Relaxed structures from a DFT study of randomly placed Ag atoms on Mo sites in Mo (Im-3m); 12.0 per 100 lattice sites

They can include metastable forms, forms that only their symmetry keeps from distorting, and reference structures, such as a clean host or a free molecule. Many lattices were held, and may come from another functional. Learned potentials proposed many of the starting structures, and made any amorphous part.

A periodic cell (24 Ag and 176 Mo atoms), relaxed in PBEsol with the lattice free:
200
Lattice="-3.1192 -6.2669 -12.5472 3.1161 -12.5094 6.2624 -14.1015 -1.5701 4.7233" pbc="T T T"
Mo -3.188 -6.281 -12.467
Mo -4.71 -7.824 -11.014
Mo -6.25 -9.381 -9.388
Mo -3.153 -9.385 -9.433
Mo -6.265 -6.254 -9.398
Mo -3.215 -6.239 -9.354
Mo -1.604 -10.917 -7.903
Mo -10.993 -7.795 -7.852
Mo -7.771 -7.78 -7.873
Ag -1.615 -14.081 -7.846
Mo -7.737 -10.96 -7.834
Mo -4.699 -10.968 -7.829
Mo -14.019 -7.905 -7.824
Mo -4.655 -7.843 -7.849
Ag -1.56 -7.81 -7.79
Mo -4.707 -4.708 -7.818
Ag -12.508 -12.488 -6.305
Mo -9.449 -12.519 -6.33
Mo -6.305 -12.484 -6.261
Ag -9.354 -9.381 -6.274
Mo -6.314 -9.385 -6.259
Mo -12.55 -6.295 -6.28
Mo -9.394 -6.323 -6.263
Mo -6.258 -6.27 -6.269
Mo -6.355 -15.679 -6.225
Mo -3.17 -15.707 -6.205
Mo -3.169 -12.464 -6.209
Mo -12.454 -9.436 -6.238
Mo -3.194 -9.405 -6.232
Mo -15.653 -9.329 -6.192
Mo -3.155 -6.194 -6.172
Mo -1.673 -14.148 -4.753
Mo -4.724 -7.849 -4.752
Mo -4.692 -17.217 -4.684
Mo -1.531 -17.218 -4.681
Mo -14.086 -14.092 -4.658
Mo -4.722 -14.08 -4.734
Mo -10.955 -14.023 -4.652
Mo -7.788 -13.991 -4.707
Mo -7.803 -10.979 -4.655
Mo -4.717 -10.956 -4.678
Mo -1.658 -10.959 -4.732
Mo -14.102 -10.942 -4.692
Mo -1.532 -7.953 -4.728
Mo -10.974 -7.81 -4.674
Mo -7.787 -4.734 -4.732
Mo -4.724 -4.69 -4.729
Mo -1.591 -4.627 -4.724
Mo -7.726 -17.27 -4.639
Mo -10.939 -10.953 -4.611
Mo -13.983 -7.842 -4.648
Mo -7.797 -7.788 -4.64
Mo -9.45 -18.752 -3.192
Mo -12.49 -15.789 -3.16
Mo -12.514 -12.555 -3.228
Ag 0.001 -12.576 -3.166
Mo -9.388 -9.372 -3.16
Mo -15.711 -6.265 -3.189
Mo -12.482 -6.25 -3.152
Mo -3.206 -3.202 -3.155
Mo -6.275 -18.796 -3.145
Mo -6.314 -15.651 -3.106
Mo -3.184 -15.661 -3.132
Ag -9.374 -15.641 -3.12
Mo -0.063 -15.576 -3.099
Mo -9.381 -12.562 -3.136
Mo -6.244 -12.526 -3.122
Mo -3.135 -12.511 -3.106
Mo -0.075 -9.572 -3.134
Mo -12.507 -9.463 -3.109
Mo -6.276 -9.394 -3.121
Mo -3.161 -9.339 -3.137
Ag -3.128 -6.304 -3.091
Mo -9.359 -6.217 -3.113
Mo -6.215 -6.242 -3.108
Mo -6.323 -3.1 -3.123
Mo -4.713 -17.207 -1.564
Mo -4.712 -14.093 -1.597
Mo -1.645 -14.14 -1.565
Mo -14.102 -11.149 -1.57
Mo -10.931 -10.974 -1.584
Mo -4.701 -10.976 -1.563
Mo -7.832 -10.944 -1.558
Mo -1.646 -10.929 -1.591
Mo -4.783 -7.906 -1.551
Mo -1.399 -7.899 -1.567
Ag -14.104 -7.808 -1.557
Mo -10.955 -7.812 -1.613
Mo -7.858 -7.817 -1.56
Mo -4.775 -4.629 -1.562
Mo -1.451 -4.588 -1.579
Ag -1.582 -1.564 -1.596
Mo -7.803 -17.258 -1.528
Mo -14.173 -17.188 -1.492
Mo -10.924 -17.21 -1.508
Ag -14.079 -14.132 -1.541
Mo -11.035 -14.051 -1.519
Mo -7.797 -14.043 -1.523
Mo -14.087 -4.733 -1.544
Mo -10.993 -4.743 -1.52
Mo -7.803 -4.744 -1.546
Ag -12.521 -18.809 0.038
Mo -12.447 -15.822 0.008
Mo -6.265 -15.67 0.03
Mo -3.154 -15.653 -0.009
Mo -9.375 -15.646 -0.036
Mo -0.003 -15.586 -0.015
Mo -12.452 -12.468 -0.03
Mo -9.385 -12.522 -0.007
Mo -6.252 -12.514 0.002
Mo -3.124 -12.503 0.042
Ag 0.011 -12.511 -0.039
Mo 0.02 -9.48 0.03
Ag -12.591 -9.419 0.01
Mo -9.422 -9.389 -0.041
Mo -6.282 -9.402 0.006
Mo -3.121 -9.326 -0.028
Mo -12.506 -6.282 0.04
Ag -3.123 -6.271 -0.043
Mo -0.068 -6.256 0.03
Mo -9.371 -6.231 0.037
Mo -3.158 -3.193 0.043
Mo -9.401 -3.093 -0.045
Mo -6.271 -3.113 0.021
Mo 0.049 -3.144 0.031
Mo -6.223 -6.269 0.056
Mo -7.852 -17.24 1.523
Mo -7.877 -14.051 1.535
Mo -4.72 -14.08 1.459
Mo -4.729 -10.944 1.536
Mo -1.58 -10.878 1.531
Mo -7.83 -7.889 1.491
Mo -10.968 -7.779 1.477
Mo -11.019 -4.664 1.549
Mo -7.834 -4.626 1.494
Mo -10.93 -17.208 1.627
Mo -1.556 -14.167 1.559
Mo -11.012 -14.108 1.555
Mo 1.582 -14.108 1.631
Mo -10.859 -11.004 1.576
Mo -7.812 -10.956 1.564
Mo -4.675 -7.912 1.584
Mo -14.241 -7.757 1.561
Mo -1.512 -7.833 1.637
Mo -14.046 -4.713 1.569
Mo -4.699 -4.603 1.566
Mo -1.528 -4.64 1.597
Mo -7.831 -1.576 1.632
Mo -4.705 -1.547 1.58
Mo -3.209 -6.216 3.042
Mo -9.357 -15.634 3.115
Ag -6.277 -15.627 3.149
Mo -12.45 -12.491 3.06
Mo -9.369 -12.529 3.104
Ag -3.128 -12.546 3.134
Mo -0.127 -12.501 3.073
Mo -3.182 -9.462 3.087
Mo -0.022 -9.478 3.099
Ag -12.552 -9.391 3.079
Mo -9.394 -9.273 3.078
Ag -9.428 -6.255 3.142
Ag -6.283 -6.259 3.123
Mo -0.035 -6.157 3.093
Mo -9.421 -3.167 3.12
Mo -12.423 -15.71 3.163
Mo -6.227 -12.538 3.166
Mo -6.276 -9.373 3.186
Mo -12.469 -6.282 3.158
Mo -12.598 -3.08 3.156
Mo -6.258 -3.15 3.196
Mo -7.945 -10.925 4.598
Mo -4.676 -10.895 4.65
Mo -7.87 -7.908 4.649
Mo -7.882 -4.574 4.646
Mo -11.027 -14.078 4.691
Mo -7.963 -14.082 4.7
Ag -10.949 -10.904 4.724
Mo -1.517 -10.886 4.737
Mo 1.616 -10.946 4.725
Mo -4.588 -7.789 4.716
Ag -1.595 -7.823 4.68
Mo -11.045 -4.606 4.708
Mo -4.615 -14.154 4.804
Mo -1.494 -14.088 4.753
Mo -11.055 -7.865 4.797
Mo -9.423 -15.645 6.247
Ag -6.298 -12.489 6.243
Mo -3.173 -12.514 6.243
Mo -9.333 -12.548 6.323
Mo -0.067 -12.501 6.298
Ag -6.241 -9.397 6.289
Mo -12.589 -9.33 6.338
Mo -9.338 -9.272 6.305
Mo -12.465 -6.226 6.282
Mo -12.501 -12.506 6.368
Mo -11.027 -14.065 7.743
Mo -10.966 -10.909 7.763
Mo -7.955 -10.878 7.791
Mo -7.843 -14.161 7.854
Ag -9.427 -12.539 9.441

A periodic cell (24 Ag and 176 Mo atoms), relaxed in PBEsol with the lattice free:
200
Lattice="0.0031 -6.2753 -12.5366 -12.5494 -6.2664 3.1327 -6.2591 12.5107 -6.2469" pbc="T T T"
Ag -7.807 4.613 -17.221
Mo -9.36 0.016 -15.661
Mo -12.576 3.125 -15.673
Mo -12.55 -0.004 -15.623
Mo -6.179 3.044 -15.628
Mo -9.441 3.068 -15.58
Mo -6.247 6.277 -15.592
Mo -7.812 4.646 -14.244
Mo -14.084 -1.553 -14.131
Mo -10.964 -1.605 -14.123
Mo -17.31 -1.55 -14.125
Mo -4.663 -1.545 -14.055
Mo -17.242 1.507 -14.052
Mo -11.002 1.512 -14.103
Mo -7.792 1.501 -14.096
Mo -4.725 1.523 -14.078
Mo -11.01 4.748 -14.12
Mo -4.695 4.685 -14.09
Mo -7.848 -1.556 -14.045
Mo -14.084 1.53 -14.041
Ag -15.666 -3.151 -12.555
Mo -3.081 -3.138 -12.55
Mo -3.135 -0.045 -12.576
Mo -15.653 3.103 -12.558
Mo -15.663 -6.262 -12.535
Mo -12.559 -6.262 -12.532
Mo -9.317 -6.268 -12.519
Ag -6.207 -6.259 -12.506
Mo -6.247 -3.182 -12.513
Mo -12.584 -3.148 -12.546
Mo -9.427 -3.138 -12.471
Mo -15.663 -0.076 -12.533
Mo -12.539 -0.023 -12.516
Mo -9.402 0.031 -12.533
Mo -6.25 -0.027 -12.512
Mo -12.503 3.108 -12.548
Ag -9.397 3.144 -12.533
Mo -6.329 3.156 -12.508
Mo -9.306 6.126 -12.48
Ag -6.304 6.245 -12.534
Mo -14.113 -7.858 -10.954
Mo -4.623 -7.912 -10.951
Mo -11.045 -7.772 -11.003
Mo -10.999 -4.715 -11
Mo -7.89 -4.705 -10.969
Mo -1.522 -4.722 -10.988
Mo -10.99 -1.556 -11.022
Mo -7.833 -1.52 -10.987
Mo -4.655 -1.529 -10.963
Mo -14.117 1.547 -10.96
Mo -17.219 1.569 -10.975
Mo -4.671 1.56 -10.985
Mo -7.798 -7.799 -10.921
Mo -14.089 -4.75 -10.904
Mo -4.567 -4.693 -10.927
Mo -14.072 -1.54 -10.907
Mo -11.006 1.515 -10.938
Mo -7.781 1.521 -10.939
Mo -4.635 4.629 -10.914
Mo -14.128 4.671 -10.892
Mo -11.009 4.71 -10.891
Mo -7.809 4.667 -10.86
Mo -7.856 7.82 -10.905
Mo -6.293 -6.275 -9.5
Mo -15.779 -3.155 -9.541
Mo -12.422 -3.137 -9.496
Mo -3.119 -3.141 -9.528
Mo -3.212 0.015 -9.464
Mo -12.541 3.055 -9.491
Mo -9.377 3.066 -9.465
Mo -12.54 6.389 -9.476
Mo -12.493 -9.407 -9.397
Ag -9.427 -9.389 -9.427
Mo -12.523 -6.327 -9.435
Mo -9.427 -6.272 -9.394
Mo -3.116 -6.273 -9.425
Ag -9.425 -3.125 -9.366
Ag -6.255 -3.131 -9.359
Mo -9.447 -0.073 -9.384
Mo -15.752 0.027 -9.429
Mo -12.539 0.024 -9.396
Mo -6.343 -0.034 -9.38
Mo -18.758 3.033 -9.359
Mo -15.702 3.093 -9.421
Mo -6.26 3.087 -9.368
Mo -6.239 6.239 -9.402
Mo -9.358 6.274 -9.355
Mo -6.272 9.377 -9.381
Mo -3.202 3.11 -9.311
Ag -14.106 -4.65 -7.853
Mo -1.646 -4.604 -7.884
Ag -14.142 -1.632 -7.856
Mo -7.859 1.543 -7.854
Mo -4.698 1.561 -7.873
Mo -14.099 -7.83 -7.827
Mo -11.004 -7.82 -7.79
Mo -7.817 -7.827 -7.77
Mo -7.835 -4.78 -7.794
Mo -11.067 -4.744 -7.821
Ag -4.651 -4.715 -7.806
Ag -4.672 -1.6 -7.775
Ag -1.594 -1.571 -7.817
Mo -11.074 -1.529 -7.788
Mo -7.93 -1.537 -7.753
Mo -14.122 1.55 -7.827
Mo -17.221 1.565 -7.787
Mo -10.978 1.597 -7.82
Ag -11.027 4.649 -7.828
Mo -7.813 4.616 -7.843
Mo -17.177 4.671 -7.81
Ag -14.071 4.666 -7.827
Mo -4.721 4.678 -7.803
Mo -10.968 7.824 -7.83
Mo -7.792 7.812 -7.845
Mo -4.687 7.798 -7.809
Mo -12.52 -9.431 -6.296
Mo -12.484 -6.284 -6.264
Mo -9.408 -6.299 -6.279
Mo -6.29 -6.323 -6.288
Mo -9.473 -3.173 -6.339
Mo -9.462 0.019 -6.285
Mo -9.311 3.064 -6.268
Ag -9.42 6.234 -6.261
Mo -6.311 6.216 -6.266
Mo -9.436 9.276 -6.262
Mo -6.221 9.327 -6.286
Mo -6.36 -3.237 -6.22
Mo -12.513 -3.146 -6.179
Mo -15.688 0.013 -6.224
Mo -12.524 -0.003 -6.238
Ag -6.25 -0.035 -6.212
Mo -3.149 0.077 -6.189
Mo -12.601 2.976 -6.192
Mo -15.721 3.118 -6.196
Mo -6.229 3.066 -6.213
Mo -3.107 3.126 -6.243
Mo -15.708 6.297 -6.218
Mo -12.552 6.402 -6.217
Mo -3.083 -3.165 -6.101
Mo -7.867 -4.724 -4.806
Mo -4.685 -4.736 -4.793
Mo -11.005 -7.848 -4.682
Mo -14.118 -4.752 -4.724
Mo -11.008 -4.729 -4.744
Mo -14.12 -1.592 -4.725
Ag -7.874 -1.555 -4.668
Mo -4.565 -1.599 -4.715
Mo -1.517 -1.57 -4.702
Mo -10.971 -1.52 -4.679
Mo -14.127 1.54 -4.691
Mo -10.986 1.616 -4.66
Mo -7.923 1.552 -4.727
Mo -4.593 1.571 -4.705
Mo -17.231 4.651 -4.687
Mo -14.092 4.673 -4.715
Ag -10.975 4.656 -4.69
Mo -7.834 4.69 -4.691
Mo -4.65 4.715 -4.731
Mo -14.025 7.765 -4.658
Mo -11.008 7.838 -4.651
Mo -4.726 7.774 -4.718
Mo -7.814 7.852 -4.635
Mo -9.457 -6.225 -3.17
Mo -12.571 -3.192 -3.162
Mo -12.556 -0.003 -3.182
Mo -12.528 -6.265 -3.088
Ag -9.387 -3.19 -3.109
Ag -6.301 -3.118 -3.145
Mo -3.179 -3.143 -3.099
Mo -15.685 -0.017 -3.128
Mo -3.092 -0.009 -3.12
Mo -9.416 0.128 -3.128
Mo -15.661 3.124 -3.076
Mo -12.547 3.094 -3.082
Mo -9.307 3.133 -3.055
Ag -6.255 3.112 -3.129
Mo -3.125 3.155 -3.13
Mo -6.249 6.17 -3.125
Mo -15.669 6.27 -3.131
Mo -6.204 0.061 -3.008
Mo -11.074 -4.757 -1.587
Mo -14.111 -4.708 -1.561
Mo -14.063 -1.588 -1.573
Ag -10.958 -1.601 -1.579
Mo -4.632 -1.557 -1.584
Mo -7.898 -1.416 -1.63
Mo -14.084 1.517 -1.575
Mo -1.549 1.557 -1.562
Mo -7.787 -4.874 -1.511
Mo -1.554 -1.576 -1.545
Mo -10.989 1.551 -1.534
Mo -7.884 1.61 -1.508
Mo -4.592 1.59 -1.548
Mo -6.318 -3.018 -0.066
Mo -12.546 -6.288 0.004
Mo -12.569 -3.184 0.036
Ag -9.383 -3.147 0.009
Mo -3.166 0.015 -0.013
Mo -11.032 -4.771 1.583
Mo -12.538 -6.248 3.102

A periodic cell (24 Ag and 176 Mo atoms), relaxed in PBEsol with the lattice free:
200
Lattice="-0.0113 12.5232 6.2435 -0.0091 6.2821 -12.5277 -15.6529 0.0158 -0.0035" pbc="T T T"
Ag -12.51 6.338 -12.469
Mo -3.099 6.298 -12.494
Mo -1.516 7.844 -10.962
Mo -4.626 7.782 -10.942
Ag -14.107 7.887 -10.942
Ag -7.851 7.866 -10.939
Mo -10.876 7.932 -10.847
Mo -12.532 6.233 -9.412
Mo -9.386 6.232 -9.369
Mo -6.225 6.277 -9.36
Mo -3.131 6.268 -9.396
Mo -0.027 6.258 -9.382
Ag -6.284 9.431 -9.389
Mo -3.112 9.353 -9.438
Mo -0.049 9.442 -9.356
Mo -12.532 9.531 -9.391
Mo -9.377 9.602 -9.405
Ag -9.439 12.584 -9.363
Mo -12.482 12.591 -9.339
Mo -14.038 4.739 -7.859
Mo -4.704 4.705 -7.851
Mo -1.611 4.731 -7.857
Mo -14.039 7.85 -7.869
Mo -14.149 10.969 -7.853
Ag -4.702 11.014 -7.867
Mo -4.831 14.027 -7.939
Ag -1.616 14.11 -7.874
Mo -10.946 4.726 -7.792
Mo -7.819 4.712 -7.83
Mo -7.916 7.808 -7.803
Mo -4.684 7.832 -7.789
Mo -1.552 7.845 -7.797
Ag -10.958 7.88 -7.838
Mo -10.969 10.888 -7.781
Mo -1.651 11.013 -7.843
Mo -14.113 14.134 -7.817
Ag -7.839 14.136 -7.836
Mo -10.991 14.262 -7.799
Mo -7.83 11.025 -7.691
Mo -12.53 15.795 -6.364
Mo -15.635 6.211 -6.308
Mo -3.19 6.231 -6.28
Mo -6.268 6.28 -6.272
Mo -15.64 9.415 -6.3
Mo -6.281 9.368 -6.257
Mo -3.155 9.39 -6.295
Mo -15.639 12.469 -6.309
Mo -9.463 12.473 -6.292
Ag -3.166 15.62 -6.32
Mo -9.423 15.772 -6.273
Mo -0.067 15.776 -6.314
Mo -12.602 3.177 -6.214
Mo -9.38 3.162 -6.22
Mo -9.369 6.244 -6.216
Mo -12.555 6.268 -6.233
Mo -9.361 9.43 -6.208
Mo -12.579 9.463 -6.209
Mo -6.32 12.517 -6.21
Ag -12.524 12.559 -6.241
Mo -3.144 12.559 -6.178
Mo -6.277 15.687 -6.182
Mo -4.709 10.975 -4.753
Mo -4.737 4.623 -4.742
Mo -14.05 4.733 -4.654
Mo -10.949 4.697 -4.682
Mo -7.822 4.712 -4.698
Mo -1.559 4.729 -4.71
Mo -10.986 7.838 -4.739
Mo -7.838 7.832 -4.694
Ag -1.583 7.805 -4.686
Mo -14.14 7.851 -4.713
Mo -4.724 7.854 -4.721
Mo -1.59 10.929 -4.723
Mo -14.147 10.954 -4.654
Mo -7.831 10.975 -4.669
Mo -7.9 14.13 -4.749
Mo -4.755 14.077 -4.68
Mo -1.499 14.059 -4.719
Ag -14.108 14.163 -4.722
Mo -14.18 17.227 -4.694
Mo -10.942 17.216 -4.657
Mo -7.822 17.295 -4.719
Mo -4.732 17.255 -4.719
Mo -1.583 17.259 -4.716
Mo -10.941 10.937 -4.645
Ag -10.986 14.129 -4.634
Mo -15.654 3.129 -3.2
Mo -6.284 6.23 -3.205
Mo -6.307 9.45 -3.192
Mo -3.159 12.564 -3.156
Mo -3.173 15.665 -3.216
Mo -12.519 3.154 -3.13
Mo -9.403 3.155 -3.135
Mo -3.095 3.207 -3.105
Mo -15.613 6.23 -3.113
Mo -12.516 6.278 -3.124
Mo -9.398 6.278 -3.123
Ag -3.158 6.27 -3.139
Mo -15.626 9.414 -3.087
Mo -12.527 9.362 -3.118
Mo -9.405 9.374 -3.126
Mo -3.129 9.543 -3.14
Mo -12.574 12.386 -3.123
Mo -9.332 12.448 -3.135
Mo -0.056 12.508 -3.14
Mo -6.275 12.552 -3.135
Mo -9.331 15.743 -3.134
Mo -6.283 15.675 -3.142
Mo -0.077 15.694 -3.077
Mo -12.58 15.824 -3.106
Mo -6.304 3.139 -3.033
Mo -14.02 14.053 -1.675
Mo -14.116 1.62 -1.586
Mo -10.945 1.64 -1.589
Mo -4.571 1.567 -1.578
Mo -1.539 1.576 -1.576
Mo -14.069 4.711 -1.555
Mo -10.959 4.73 -1.575
Mo -7.87 4.724 -1.608
Mo -4.708 4.698 -1.58
Mo -14.066 7.833 -1.573
Mo -7.799 7.836 -1.571
Ag -4.715 7.826 -1.623
Mo -1.438 7.798 -1.598
Mo -10.953 7.853 -1.582
Mo -14.089 10.954 -1.57
Mo -7.849 10.956 -1.576
Mo -4.744 11.008 -1.639
Mo -1.548 10.992 -1.624
Ag -10.974 14.12 -1.614
Mo -7.884 14.087 -1.604
Mo -4.733 14.111 -1.561
Mo -1.615 14.07 -1.638
Mo -7.909 1.548 -1.517
Mo -1.529 4.683 -1.546
Mo -10.974 10.985 -1.547
Mo -0.023 3.154 -0.054
Ag -3.14 9.362 -0.075
Mo -3.129 12.473 -0.082
Ag -15.642 15.656 -0.052
Mo -6.316 15.683 -0.052
Mo -3.079 15.674 -0.085
Mo -6.254 0.029 -0.01
Mo -12.478 3.143 -0.036
Ag -6.248 3.11 0.01
Mo -3.159 3.123 -0.021
Mo -9.396 3.221 -0.017
Mo -6.289 6.182 -0.043
Mo -15.631 6.278 -0.017
Mo -12.514 6.266 0.009
Mo -9.415 6.303 0.034
Mo -3.084 6.251 -0.043
Mo -12.551 9.411 -0.014
Mo -9.408 9.403 -0.032
Mo -6.267 9.422 -0.017
Mo -0.034 9.418 0.029
Mo -12.554 12.509 0.028
Mo -9.394 12.513 0.039
Mo -6.327 12.523 -0.043
Mo -0.013 12.581 -0.031
Mo -11 4.725 1.546
Mo -7.858 4.766 1.501
Mo -1.563 7.715 1.509
Mo -14.067 7.779 1.546
Mo -4.76 7.816 1.503
Mo -10.998 7.895 1.549
Mo -7.829 7.877 1.528
Mo -14.067 11.002 1.515
Mo -7.851 10.952 1.519
Mo -4.696 10.985 1.532
Mo -1.566 11.043 1.498
Mo -10.962 14.098 1.518
Mo -7.85 14.145 1.526
Ag -4.708 14.106 1.544
Mo -14.091 4.68 1.559
Mo -1.545 4.672 1.556
Mo -4.606 4.753 1.574
Mo -10.975 10.986 1.558
Mo -14.075 14.081 1.564
Mo -1.64 14.096 1.562
Mo -3.143 9.392 2.876
Mo -6.307 6.256 2.997
Mo -3.133 6.251 2.994
Mo -6.279 9.391 3.001
Mo -15.59 6.266 3.097
Mo -12.608 9.442 3.102
Mo -9.45 9.433 3.08
Ag -0.042 9.388 3.098
Mo -15.641 12.524 3.092
Mo -9.356 12.54 3.122
Ag -6.274 12.543 3.135
Mo -3.038 12.548 3.108
Mo -12.504 12.556 3.157
Mo -10.948 10.998 4.641
Mo -7.83 10.884 4.724
Ag -4.69 10.919 4.652
Mo -14.111 10.993 4.696
Mo -1.622 11.054 4.651
Mo -9.476 12.535 6.216
Mo -0.019 12.528 6.183
